Simulation summary

Crystal & Symmetry & Case & Functional & Remark & Theoretical band gap [eV] \\
\hline
Fe$_{5}$Co$_{3}$Pd$_{2}$ intermetallic & P4/mmm & (101) surface plane, 8.1 Å thick layer & DFT-HSE06 & - & 0.00 \\
KP & P212121 & (100) surface, 9.0 Å film & HISS & - & 0.38 \\
MgPd$_{8}$ intermetallic & I4/mmm & (100) surface plane, 16.5 Å thick layer & DFT-HSE06 & - & 0.00 \\
K3NbO2S2 & Fmm2 & - & DFT-r2SCAN & - & 3.59 \\
actinium gallium fluoride AcGaF$_{6}$ & R$\bar{3}$m & (11$\bar{2}$0) surface plane, 7.1 Å thick layer & DFT-HSE06 & - & 8.45 \\
Sr$_{2}$CdPAs & Cmc2$_{1}$ & - & DFT-HSE06 & - & 1.32 \\
Cr2Pd6Ni & Fmmm & (010) surface, 11.1 Å film & DFT-HSE06 & not the ground state & 0.00 \\
HfCoAl intermetallic & P$\bar{6}$2m & (10$\bar{1}$0) surface plane, 11.8 Å thick layer & r2SCAN+rVV10 & - & 0.00 \\
calcium tin telluride CaSn$_{2}$Te$_{3}$ & P$\bar{3}$m1 & (11$\bar{2}$0) surface plane, 11.1 Å thick layer & DFT-HSE06 & - & 0.77 \\
Nb4Sn3 & I4/mmm & (101) surface, 3.5 Å film & DFT-HSE06 & - & 0.00 \\
CaMgPd intermetallic & Pnma & - & vdW-DF3-opt1 & - & 0.00 \\
OsOF$_{3}$ & Cmcm & - & r2SCAN+D3(BJ)-ATM & - & 0.00 \\
Ba$_{4}$LiAg$_{3}$Hf$_{2}$S$_{10}$ & P1 & - & PBE0 & - & 2.23 \\
copper antimonide Cu$_{2}$Sb$_{3}$ & R$\bar{3}$c & (10$\bar{1}$1) surface plane, 5.6 Å thick layer & DFT-HSE06 & - & 0.00 \\
cesium sodium cadmium antimonide CsNaCd$_{2}$Sb$_{2}$ & P$\bar{3}$m1 & (11$\bar{2}$0) surface plane, 12.1 Å thick layer & DFT-HSE06 & - & 1.01 \\
RhPd$_{4}$Ni$_{4}$ intermetallic & - & thin film exposing the (100) face, approximately 8 Å thick, indexed in the ordered unit cell, with Au on the outermost Ni sites & DFT-HSE06 & - & 0.00 \\